First-principles data

- bare Mo(110), reaction Hf(NMe2)4 → Hf(NMe2)3* + NMe2* (dissociative adsorption), 1.12 nm² cell: RPBE//r2SCAN+rVV10 (remark: r2SCAN+rVV10 missed its lab check on barriers; a higher saddle may lie on the way; the saddle covers only a later part of the step; the saddle covers only part of the step) reverse barrier 0.64 eV
- GaAs [F-43m], ordered alloy with Bi on 1 of 8 As sites, neutral Ga8As7Bi cell of symmetry F-43m, in tension along [111], other stresses relaxed: r2SCAN meta-GGA true stress σ at a tensile strain of 15% 11.4 GPa, true stress σ at a tensile strain of 16.2% 11.3 GPa, true stress σ at a tensile strain of 17.5% 10.3 GPa
- amorphous Ga-Zn-O with Ga:Zn = 1:1, Ga atom (bonded to 4 O at 1.81 to 1.99 Å), sample 4, generated by quenching, no defect introduced: LAK on r2SCAN geometries (remark: such values missed their lab check; a learned potential made the glass) ⁷¹Ga quadrupole coupling constant (C_Q) 29.7 MHz
- amorphous In-Zn-O with In:Zn = 5:1, O atom (neighbours In at 2.12 Å (which has 6 O), In at 2.19 Å (5 O), In at 2.27 Å (6 O)), sample 4, generated by quenching, no defect introduced: LAK ΔSCF on r2SCAN geometries (remark: not checked against measurements; a learned potential made the glass) ΔE_B(O 1s) with respect to the pristine-film O average -0.77 eV
- Cl-dosed clean Cu(111), 9.1 Cl atoms/nm², one impact of a neutral 15 eV Ar atom, impinging along the normal, 0.1 Å off the middle of the widest gap between top atoms, lateral distances 0.09 Å to Cu sitting 0.5 Å below the top and 1.39 Å to Cu sitting 2.5 Å below the top, 0 K slab, when the force on the projectile peaks: r2SCAN meta-GGA (remark: not checked against measurements; one trajectory, not a mean) PE vs. resting slab + distant projectile 10.26 eV
- the aqueous cleavage of the Si-N bond of Si(NHSiH3)(OH)2-NHSiH3 (a cluster model of silicon nitride) by acid hydrolysis with H3O⁺, 3 further explicit waters, etchant at 1 mol/L, associative path: ωB97M-V/SMD//B3LYP-D4 (remark: this method missed its lab check; in ωB97M-V/SMD it lies below a neighboring minimum, so is no barrier from that side) G(TS2) − G(separated reactants) for H transfer at 25 °C 31.4 kJ mol⁻¹
- Sr-substituted InGaZnO4 (R3m, 11.1% of the Zn sublattice, 1.4×10²¹ cm⁻³), layered Ga/Zn ordering, periodically repeated neutral impurities, r2SCAN lattice of the pure host crystal, spin-orbit coupling not included: TASK on r2SCAN geometries (remark: not checked against measurements) number of delocalized host-band carriers per dopant atom 0.00
- gas-phase reaction between NbI5 and atomic H yielding NbI4 and HI by abstraction: ωB97X-D3(BJ) molar reaction entropy Δ_rS at T = 298 K and p = 1 bar 43.0 J/(mol K)
- TiSi2 [Fddd, orthorhombic], C54, axes ordered b < a < c, [100] uniaxial compression, transverse and shear stresses relaxed: r2SCAN meta-GGA effective elastic modulus of the slowest sound wave at a compressive strain of 10% 34.8 GPa
- MoSi2 [I4/mmm, tetragonal], chlorine trapped by the molybdenum vacancy, Cl adjacent to 5 Si: RPBE on rescaled r2SCAN geometries (remark: not checked against measurements) interstitial Cl–vacancy binding energy without zero-point correction (positive = attractive) 5.32 eV, E_b(Cl–vacancy) for interstitial Cl (positive = bound, incl. r²SCAN ZPE) 5.34 eV
- quartz (SiO2) [P3_221, trigonal], C–C defect pair (C_O–C_Si), global-minimum configuration found for each charge state: HSE06 hybrid DFT (remark: depends on the cell's size; not checked against measurements) relaxation volume ΔV_rel of the 0 charge state -15.2 Å³, strain derivative of the formation energy in charge state 0 under tensile biaxial strain in the (001) plane 141 meV/%, minimum ∂E_form/∂ε over orientations, uniaxial tension along [100] with lateral relaxation, charge state 0 25 meV/%, maximum ∂E_form/∂ε over orientations, uniaxial tension along [100] with lateral relaxation, charge state 0 123 meV/%
- unpassivated (110) face of rutile-structured TiO2, ordered monolayer of the phosphonic acid C12H24F3O3P (R-PO(OH)2 → RPO3H* + H*, R = 12,12,12-trifluorododecyl, H* on a surface anion), areal density 3.92 nm⁻², 3-molecule supercell: BEEF-vdW on rev-vdW-DF2 geometries (remark: this kind of calculation missed its lab check; sensitive to the slab's thickness; such changes were mostly too negative; not every molecule is bonded to the surface; protons moved, so the layer isn't quite the equation's product) ΔΦ (vacuum level shift, no band bending) -0.16 eV